Simulation summary

compound  symmetry  case  theory  remark  result
third reaction intermediate for H2F3⁻-induced rupture of the Si-N bond in a Si(CH3)(NH2)2-NHSiH3 cluster representing SiCN, in aqueous solution  -  3 further explicit waters, etchant at 1 mol/L, associative path; at this point: adduct  ωB97M-V/SMD//B3LYP-D4  -  Si-N Wiberg bond order (bond to the leaving group) 0.60; intrinsic atomic orbital charge on the central Si 1.72 e; intrinsic atomic orbital charge on the leaving N -1.17 e
β-N4Si3  -  interstitial H adjacent to Si-site Ti (H(i)–Ti(Si)), overall spin moment 0 μB when the defect charge is +1, 1 μB when it is 0, metastable arrangement when it is 0  r2SCAN + one-dimensional multiphonon theory with HSE06 coupling  from an extrapolated curve; other routes probably dominate; depends on where the coupling is taken; such values missed their lab check badly, and real capture can be far faster  direct multiphonon capture cross-section at 300 K (electron capture at charge +1) 2.1e-22 cm²
Ge(111), with one H on each top Ge atom  -  etch step (*Ge)GeBr3 + H2O(g) → *GeH + GeBr3(OH)(g) (H2O breaking the last Ge-Ge back bond), 1.25 nm² cell  transition-state theory on rev-vdW-DF2//r2SCAN+rVV10  r2SCAN+rVV10 missed its lab check on barriers; a barrierless path may exist; a lower path may exist  log10 of the rate of crossing the barrier in s⁻¹ (from the gas at 1 Torr, per free site, 25 °C) -28.0; log10 of the rate of crossing the barrier in s⁻¹ (from the gas at 1 Torr, per free site, 250 °C) -15.0; log10 of the rate of crossing the barrier in s⁻¹ (from the gas at 1 Torr, per free site, 600 °C) -7.9; log10 of the rate constant of crossing the barrier in s⁻¹ (from the adsorbed state, 25 °C) -22.9; log10 of the rate constant of crossing the barrier in s⁻¹ (from the adsorbed state, 250 °C) -8.5
cyclo[CH(SiH)CHCHCHCH]* → cyclo[CH(Si)CHCHCHCH]* + H* on the Si-terminated (110) surface of Mo5Si3  -  -  r2SCAN+rVV10//rev-vdW-DF2  not checked against measurements  reaction energy (each species adsorbed separately) -0.21 eV
bare a-Al2O3  -  O atom (in C2H3O2; bonded to C; accepting an H bond from O) of reacted acetic acid (split into C2H3O2 (on Al) and H (on O)), surface concentration Γ = 0.90 nm⁻²  PBEsol ΔSCF on r2SCAN+rVV10 geometries  not checked against measurements; one small patch, and a learned potential made the glass; other products may be lower  core-level O 1s binding-energy shift (relative to O bonded to C in gaseous AcOH) -0.63 eV
hydroxylated (001) surface of monoclinic ZrO2, bearing 7.5 bridging OH groups per square nanometre  -  reaction O-H* + Ta(NtBu)(NEt2)3 → O-Ta(NtBu)(NEt2)2* + HNEt2 (first ligand exchange), periodic surface cell, 1.07 nm²  r2SCAN+rVV10  not checked against measurements  adsorption energy before reaction (negative if bound) -1.66 eV; reaction energy (from the separated reactants to the separated products) -0.96 eV; reaction energy (from the separated reactants to the separated products, at the best site found) -2.57 eV; reaction energy (from the separated reactants to the adsorbed products, before desorption) -1.87 eV; desorption energy of the gaseous product 0.91 eV
a-In-Ga-O (cation ratio In:Ga = 1:1)  -  Ga atom (bonded to 5 O at 1.86 to 1.99 Å), defect-free, melt-quenched sample 6  r²SCAN  such values missed their lab check; a learned potential made the glass  quadrupole coupling C_Q of ⁷¹Ga 22.9 MHz; field-gradient asymmetry η 0.38
vacant oxygen site near the boundary between amorphous SiO2 and the (010) face of β-phase Ga2O3  -  5.8 Å from interface 1 in a-SiO2, coordinated by 2 Si  HSE06  one site in one model  net spin moment (charge state 0) 0.00 μB; shortest distance across the vacancy, Si-Si (charge state 0) 2.41 Å
cubic O3SrTi  -  Sr-site vanadium  HSE06  less sure for a partly filled d or f shell; the host's gap is unsure; this method missed its lab check  transition level above valence band (+3/+2) 1.46 eV; transition level below conduction band (+3/+2) 1.87 eV; transition level above valence band (+2/+1) 1.81 eV; transition level below conduction band (+2/+1) 1.52 eV; transition level above valence band (+1/0) 2.85 eV; transition level below conduction band (+1/0) 0.49 eV
hydroxylated α-cristobalite SiO2(101) with 4.9 single silanols per nm²  -  reaction O-AlEt2* + OH → O-AlEt(OH)* + Et (ligand's substitution by a radical; following O-H* + AlEt3 → O-AlEt2* + C2H6; the grafted Al is bonded to one O and one OH of the surface), periodic surface cell, 1.63 nm²  ωB97M-V//r2SCAN+rVV10  not checked against measurements  reaction energy (from the separated reactants to the separated products) -2.35 eV; reaction energy (from the separated reactants to the separated products, at the best site found) -2.58 eV; reaction energy (from the separated reactants to the adsorbed products, before desorption) -2.69 eV; desorption energy of the gaseous product 0.33 eV
polar Pca2₁ phase of HfO2 with 6.25 cat.% Ba and 12.5 cat.% Nb  -  cell and ions relaxed to zero stress, single Hf26Nb4Ba2O64 SQS cell  HSE06  not checked against measurements  calculated band gap (counting any defect levels) 4.00 eV
diamond cubic Si  -  interstitial Fe adjacent to an Au substitutional (Fe(i)–Au(Si)), minimum-energy configuration at every charge state  DD-r2SCAN  the spin is unsure  lowest principal value of the elastic dipole (positive if it expands the crystal) (charge +1, Fermi level at the valence band top) -1.0 eV; middle principal value of the elastic dipole (positive if it expands the crystal) (charge +1, Fermi level at the valence band top) 2.3 eV; highest principal value of the elastic dipole (positive if it expands the crystal) (charge +1, Fermi level at the valence band top) 12.0 eV
IrSi  Pnma  vacancy-assisted Mg migration, substitutional on the Si site, paired with a Si vacancy, b < a < c setting, chemical potentials limited by the elemental phases or spontaneous vacancy formation, competing compounds neglected  r²SCAN  this method missed its lab check; an upper bound; diffusion in real samples may be far faster  activation energy of diffusion with equilibrium vacancies (Ir-rich) 3.02 eV; activation energy of diffusion with equilibrium vacancies (Si-rich) 4.49 eV
the reaction RuOF4* → RuOF3* + F* on Ru(0001) precovered with 4.9 C2H5 per nm²  -  1.02 nm² cell  rev-vdW-DF2  this method missed its lab check on clean surfaces' barriers; the layer has a lower arrangement that the search missed; the layer rearranges into a higher form than its reference, and a lower one may exist; the search may have missed a lower arrangement of the layer; the barrier may be far too high, as the top wasn't joined to the reactant; any barrier to entering the layer is left out; no saddle, as the path falls straight to the products  energy of the proposed path's top relative to the gas-phase reactant -4.36 eV
reaction Rh(hfac)(CO)2* → Rh(CO)2* + hfac* on Rh(111) precovered with 10.2 Si per nm²  -  1.57 nm² cell, hfac: hexafluoroacetylacetonate  harmonic transition-state theory on r2SCAN+rVV10//rev-vdW-DF2  the same calculation in rev-vdW-DF2 missed its lab check on clean surfaces' barriers; the slab's lower magnetic state isn't used; may be too fast, as any rise to the separated fragments isn't counted  log10 of the reaction probability per collision from the gas (300 °C) 0.0
clean Ag(111)  -  ordered monolayer of the phosphonic acid C6H2F5O3P (R-PO(OH)2 → RPO3H* + ½ H2, R = pentafluorophenyl), grafting density 2.78 molecules/nm², 1 per simulation cell  r2SCAN+rVV10 on rev-vdW-DF2 geometries  this kind of calculation missed its lab check; such changes were mostly too negative  change in work function on coating 0.72 eV
ScF3(100) at its fivefold site  -  reaction Sc(acnac)2* + F* + Hacnac(g) → Sc(acnac)3* + HF(g) (acnac = 4-iminopent-2-en-2-olate) at a top Sc atom (originally bonded to 5 F), 1.62 nm² cell  ωB97M-V//r2SCAN+rVV10  not checked against measurements; a state may be metastable; crowded by its periodic images; includes a rearrangement of the surface  reaction energy of the ligand's uptake 0.61 eV
amorphous InGaZnO4 with 6.9 OH per nm²  -  loss peak (mostly the bend of OH bonded to Al and In) in the infrared difference spectrum (after less before, reacting groups only, field normal to the surface, 20 cm-1 line width) of the step O-AlCl2* + H2O → O-AlCl(OH)* + HCl (earlier: AlCl3 monomer binds at O-H and loses Cl as HCl), 1.2 nm² cell  r2SCAN+rVV10  such values missed their lab check in r2SCAN+rVV10; one small patch, and a learned potential made the glass; noisy force constants; the product may have lower forms  harmonic wavenumber 1212 cm-1
a-In–Ga–Zn–O with cation ratio In:Ga:Zn = 4:1:1  -  O atom (bonded to 2 In, 1 Ga and 1 Zn; 3.40 Å from the defect) at an O vacancy holding one H (charge +1; as H on metal; the missing O was bonded to 2 In, 1 Ga and 1 Zn; nearest metals Ga at 1.6 Å, Zn at 2.1 Å, In at 2.4 Å, In at 2.5 Å and Ga at 3.2 Å)  r²SCAN  not checked against measurements; a learned potential made the glass; without the cell's charged background, about 0.2 eV higher per unit of positive charge; with the core hole its sign may differ  initial-state O 1s binding-energy shift (relative to its element's mean in the defect-free film) 0.68 eV; initial-state O 1s binding-energy shift (relative to the same atom without the defect) 0.13 eV
rutile O2Sn  P42/mnm  Sn-site Zn (ZnSn), charge +2, spin 2, about C2v symmetry, nucleus: Sn with 6 O at 2.02 to 2.19 Å, 3.72 Å from the atom with the most spin, mean of 4 alike  HSE06  a lower, rearranged state exists; the isotropic part lacks core polarization  principal ¹¹⁹Sn hyperfine value (smallest in size) 28.1 MHz; principal ¹¹⁹Sn hyperfine value (middle in size) 29.6 MHz; principal ¹¹⁹Sn hyperfine value (largest in size) 32.7 MHz
near-interfacial silicon vacancy in a SiO2/Si0.75Ge0.25 heterostructure ((110) orientation, Si0.75Ge0.25 strained in plane to match silicon)  -  Si0.75Ge0.25 side of interface 2, d = 0.8 Å, NN = 1 O + 3 Si  HSE06  one site in one model; this method missed its lab check  isotropic Si-29 hyperfine coupling of the atom with the most spin (charge state -1) -554.3 MHz
Si-C bond rupture in the SiF3-C6H5 model cluster by F⁻(aq), representing a pristine or plasma-processed low-k film  -  3 additional explicit water molecules, 1 M etchant, associative mechanism  LC-ωPBE-D3(BJ)/SMD//B3LYP-D4  this method missed its lab check; the change with temperature is unreliable  log10 of the Eyring rate per bond in s⁻¹ (80 °C, 1 mol/L of etchant) -5.0
a-In–Ga–Zn–O with cation ratio In:Ga:Zn = 3:1:1  -  In atom (bonded to 6 O; 2.99 Å from the defect) at interstitial H (charge -1; as a hydroxyl; nearest metals Ga at 2.4 Å, Ga at 2.4 Å, In at 3.0 Å, In at 3.0 Å and Zn at 3.3 Å)  HSE06 on r2SCAN geometries  such values missed their lab check, which had only other elements; a learned potential made the glass; metals trap two of the electrons, and in HSE06 such forms are almost never as stable as charge +1; includes a lasting rearrangement of the glass  quadrupole coupling C_Q of ¹¹⁵In -165 MHz
Si2Ti  Cmcm  vacancy-assisted Be migration, on the Si site, paired with a V_Si, axes a < c < b  r²SCAN  not checked against measurements  solute-vacancy binding energy (positive if they attract) -0.23 eV
4H-CSi  -  Si-site Mg adjacent to Si-site B (MgSi–BSi), 4H polytype, charge 0, spin 3/2, on the quasi-cubic site of Si and the quasi-cubic site of Si, about C1 symmetry, nucleus: B with 4 C at 1.67 to 1.77 Å, part of the defect, 1.67 Å from the atom with the most spin  PBEsol on HSE06 geometries  the ground state is unsure; the sign means little, as η is near 1  quadrupole coupling eQVzz/h of ¹¹B 0.42 MHz
Si–Ge bond cleavage in Si(OH)3-GeH3 (a cluster model of SiGe) by NH2O⁻ in aqueous solution  -  3 additional explicit water molecules, 1 M etchant, associative mechanism  r2SCAN-D4/SMD//B3LYP-D4  this method missed its lab check  Gibbs energy of the reactant complex relative to the separated reactants (25 °C) -35.1 kJ/mol; Gibbs energy of the first transition state relative to the separated reactants (Si-O forms, 25 °C) 7.9 kJ/mol; Gibbs energy of the first intermediate relative to the separated reactants (adduct, 25 °C) -4.3 kJ/mol; Gibbs energy of the second transition state relative to the separated reactants (Si-Ge breaks, 25 °C) 0.6 kJ/mol; Gibbs energy of the second intermediate relative to the separated reactants (with the bond broken and a new group on the center, 25 °C) -46.1 kJ/mol; Gibbs energy of the third transition state relative to the separated reactants (H transfer, 25 °C) -40.3 kJ/mol
wurtzite GaN alloyed with Sr and Sn at 16.7% and 16.7% of the cation sites, respectively  -  zero stress, single Ga32Sr8Sn8N48 SQS, monodomain state  LDA  the same calculation in r2SCAN+rVV10 missed its lab check; the gap is narrow, which makes responses unsure; linear only in small strains  piezoelectric constant d31 -3.0 pm/V; piezoelectric constant d15 -5.9 pm/V
the reaction C2H5* → CH3* + CH2* on Si-terminated HfSi(210) (axes b < c < a)  -  -  optB88-vdW//rev-vdW-DF2  not checked against measurements  reaction energy (each species adsorbed separately) -0.01 eV
N_O + H near the interface of amorphous Al2O3 on amorphous InGaZnO4  -  0.2 Å deep in a-InGaZnO4, measured from interface 1  HSE06  one site in one model; shallow levels aren't counted; the passivant doesn't stay bonded at the defect; includes a wider rearrangement of the stack; a more oxidized form may be more stable; its depth differs with its charge  stable charge with the Fermi level at the VBM of amorphous InGaZnO4 6 e; stable charge with the Fermi level at the CBM of amorphous InGaZnO4 0.00 e
alpha-AlF3 (01-12) slab with one surplus AlF3 formula unit on the surface  -  ligand transfer F* + AlCl(CH3)2 → Cl* + AlF(CH3)2, which hands Cl to the added Al atom (originally bonded to 5 F; already with 2 Cl in place of as many F), 1.92 nm^2 surface supercell  r2SCAN+rVV10  not checked against measurements  adsorption energy before reaction (negative if bound) -2.30 eV; reaction energy (from the separated reactants to the separated products) 0.25 eV
rock-salt PbSe  Fm-3m  Au on Pb's site, with the pure elements as reservoirs  HSE06  not checked against measurements  formation energy with Fermi level in mid gap 1.49 eV; most stable charge with Fermi level in mid gap -1 e; formation energy with Fermi level at valence band top (charge -1) 1.85 eV
a-Ga-Zn-O (cation ratio Ga:Zn = 1:1)  -  Ga atom (bonded to 4 O; 3.77 Å from the defect) at an O vacancy holding one H (charge +1; as H on metal; the missing O was bonded to 2 Ga and 1 Zn; nearest metals Ga at 1.8 Å, Ga at 1.9 Å, Zn at 2.6 Å, Zn at 2.9 Å and Ga at 3.3 Å)  r²SCAN  not checked against measurements; a learned potential made the glass; without the cell's charged background, about 0.2 eV higher per unit of positive charge; with the core hole its sign may differ  initial-state Ga 1s binding-energy shift (relative to its element's mean in the defect-free film) -0.28 eV; initial-state Ga 1s binding-energy shift (relative to the same atom without the defect) -0.02 eV